Simulation summary

formula  symmetry  theory  remark  CBM effective mass [m₀]
Ag3ScCl6  R-3  r2SCAN+D3(BJ)-ATM  doubtful  2.03
orthorhombic LuTaN2O  Pmc21  HSE  -  0.61
tetragonal BaTaNO2  P4mm  mBJ  -  0.63
monoclinic RaSe2  C2/c  r²SCAN  doubtful  0.31
monoclinic Sn3S4Se2  Cm  HSE06+D3(BJ)  doubtful  0.34
BaPbPtO3  C2/m  r²SCAN  doubtful  0.45
rhombohedral BaCaBiTaO6  R3  SOGGA11  -  1.15
trigonal K3HF2  P-3m1  HSE  -  0.55
orthorhombic Mg2Cd3ZnTe6  C222  GLLB-SC  -  0.14
monoclinic ordered Mg0.75Zn0.25Se  Cm  r²SCAN  -  0.20
hexagonal NaLiTe  P-62m  r²SCAN  doubtful  0.40
rhombohedral HgSc4As4S  R3m  HSE  -  0.39
tetragonal Ag2SbAlS4  I-4  BEEF-vdW  -  0.87
Al3NPAs  Imm2  LDA (VWN)  -  0.16
rhombohedral ordered In0.2Al0.8P  R3m  r²SCAN  -  0.34
CsKLi2Te2  P4mm  HSE  -  0.27
orthorhombic FrLiS  Cmcm  r²SCAN  -  0.32
orthorhombic HfGeSi2O8  Immm  r²SCAN  -  0.39
tetragonal RbNa2BN2  I4/mmm  GGA-PBEsol  -  0.39
monoclinic Ba3WO6  C2/m  GGA-PBEsol  -  0.73
tetragonal Mg2LaNbO6  I4/m  HSE  -  0.36
HfSn4Se10  P-3m1  rVV10  doubtful: the gap is so narrow that the bands may be inverted  0.37
trigonal Ba2MgF6  P-3m1  r²SCAN  -  0.86
Na4H2O2BrCl  Pm  DFT-LDA  -  0.37